{"formula": "AcPdSbH", "sg": "P3m1, No. 156", "xc": "r²SCAN", "ρλ along the worst axis [×10⁻¹⁶ Ω m²]": 36.0}
{"formula": "VCo₂Zn", "sg": "P4/mmm, No. 123", "xc": "r²SCAN", "ρλ along the worst axis [×10⁻¹⁶ Ω m²]": 15.7}
{"formula": "FeRh₂Pd", "sg": "P4/mmm, No. 123", "xc": "r²SCAN", "ρλ along the worst axis [×10⁻¹⁶ Ω m²]": 13.6}
{"formula": "VGeSi", "sg": "P3212", "xc": "r²SCAN", "ρλ along the worst axis [×10⁻¹⁶ Ω m²]": 25.7, "transport spin polarization Pt [%]": -34}
{"formula": "Pt6AuIn", "sg": "P4/mmm", "xc": "r²SCAN", "ρλ along the worst axis [×10⁻¹⁶ Ω m²]": 7.62}
{"formula": "LaSc₄Se₆", "sg": "Cmcm, No. 63", "xc": "r²SCAN", "ρλ along the worst axis [×10⁻¹⁶ Ω m²]": 212}
{"formula": "Zr8Fe2Pd", "sg": "C2/m", "xc": "r²SCAN", "ρλ along the worst axis [×10⁻¹⁶ Ω m²]": 36.8}
{"formula": "Ca6CuAg3", "sg": "P21/m", "xc": "r²SCAN", "ρλ along the worst axis [×10⁻¹⁶ Ω m²]": 29.4}